First-principles data

[r2SCAN meta-GGA] Al₄GaInN₃P₃ (space group Cm), uniaxial [100] strain of +3%: energy relative to the unstrained cell = 7.511 meV/atom, uniaxial stress, positive in tension = 5.100 GPa
[Stillinger-Weber (force field)] Zn₂Cd₂S₃Se (space group Cmm2), uniaxial [010] strain of +2.4%: energy relative to the unstrained cell = 4.245 meV/atom, uniaxial stress, positive in tension = 2.443 GPa